Simulation summary

At the r²SCAN+rVV10 level, SnS-type monolayer SnS (armchair-direction strain of +4%, laterally clamped, geometry optimization from a polar state) (remark: not checked against measurements) shows an armchair-direction cell parameter of 4.509 Å, a length of the zigzag lattice vector of 3.965 Å, a thickness from atomic positions (z_max − z_min) of 2.92 Å, a metal off-centring along the armchair axis of 0.523 Å, an in-plane electric polarisation (P_2D) of 386 pC/m and a cation effective charge over the full polar displacement of 4.1 e.